DFT results

When IrNiLa<sub>2</sub>O<sub>6</sub> (space group P-1) is calculated with r²SCAN+U, the energy separation to the next valence band of the same spin is 0.09 eV. We ran r²SCAN+rVV10 on Cs2RbGe2Br7 (space group C2/m) and found that its n-type DOS effective mass is 0.63 m0, its effective density of states in the conduction band at room temperature is 1.3e+19 cm⁻³, its energy separation to the next conduction band is 0.00 eV, its hole effective mass m<sub>h</sub>* is 0.22 m0, its hole DOS mass m<sub>dh</sub> is 0.50 m0 and its valence band effective density of states N<sub>v</sub> at room temperature is 8.9e+18 cm⁻³. We ran r²SCAN+rVV10 on KS<sub>2</sub>F<sub>9</sub> (space group P-1) and found that its mean K Bader volume is 18.4 Å³, its mean S Bader volume is 10.3 Å³ and its mean F Bader volume is 14.2 Å³. We ran r2SCAN meta-GGA on Ga<sub>8</sub>Cu<sub>3</sub>Sc<sub>3</sub> (space group Immm) and found that its Sc 3d PDOS at E<sub>F</sub> (states/eV/Sc atom) is 0.90, its Cu 3d PDOS at E<sub>F</sub> (states/eV/Cu atom) is 0.14, its Ga 4s PDOS at E<sub>F</sub> (states/eV/Ga atom) is 0.038 and its Ga 4p PDOS at E<sub>F</sub> (states/eV/Ga atom) is 0.17. We ran r²SCAN+U on BaMo<sub>2</sub>P<sub>3</sub>O<sub>12</sub> (space group R-3c) and found that its Ba 5d PDOS at E<sub>F</sub> (states/eV/Ba atom) is 0.020, its Mo 4d PDOS at E<sub>F</sub> (states/eV/Mo atom) is 0.86, its P 3p PDOS at E<sub>F</sub> (states/eV/P atom) is 0.008 and its O 2p PDOS at E<sub>F</sub> (states/eV/O atom) is 0.079. We ran r2SCAN meta-GGA on Zn<sub>5</sub>Dy<sub>4</sub>Ge<sub>6</sub> (space group Cmc2<sub>1</sub>) and found that its Zn–Ge nearest-neighbor distance is 2.49 angstrom, its smallest germanium–germanium separation d<sub>min</sub> is 2.50 angstrom and its Dy–Ge nearest-neighbor distance is 2.88 angstrom. When NbEuBa<sub>2</sub>O<sub>6</sub> (space group C2/c) is calculated with r2SCAN meta-GGA, the bulk modulus K is 136 GPa. We ran r2SCAN meta-GGA on Zn<sub>3</sub>IrSr (space group P4/nmm) and found that its DOS(E<sub>F</sub>) is 0.44 per eV per atom.